First-principles data

[PET-OMat-S (machine-learned potential)] B₆P (#166): volume per atom = 8.8 Å^3/atom
[MACE-MPA-0 (machine-learned potential)] GeSi₅ (#10), N incorporated on the Ge sublattice, 1 out of 4: substitution energy = 1.08 eV